Calculated properties

Measurements on Ge (Fd-3m) find a defect level below the conduction band of 0.21 eV (for Pt, electron trap, donor assignment questioned, DLTS) and a defect level below the conduction band of 0.17 eV (single crystal, for Pt, electron trap in n-type, reported donor assignment questioned, DLTS). HSE06 gives Pt on Ge's site in diamond-cubic Ge (Fd-3m) (net spin 1 μB at charge +1 and 0 μB at charge 0) (remark: the spin is unsure) a charge-state transition level (0/+) referenced to the VBM of 0.05 eV and a donor ionization energy (0/+) of 0.74 eV.
G0W0@r2SCAN + r2SCAN relaxation energies gives Pb on Ga's site in beta-Ga2O3 (C2/m) (on the 4i site with 6 O neighbours at a mean 2.00 Å) (remark: spin-orbit coupling matters here, and is left out; a charge may not be stable; the host's gap may be too narrow; not converged with the cell's size; not checked against measurements) a charge-state transition level (0/+) referenced to the VBM of 3.73 eV and an acceptor ionization energy (−/0) of 3.60 eV.